{"compound": "orthorhombic LuNiGe₂(105) slab", "space_group": "Immm", "method": "RPBE", "RPBE molecular adsorption energy of H₂S [eV]": -0.39}
{"compound": "monoclinic Pd₆AgHg₅(001) slab", "space_group": "P2/m", "method": "RPBE", "RPBE molecular adsorption energy of H₂S [eV]": -0.11}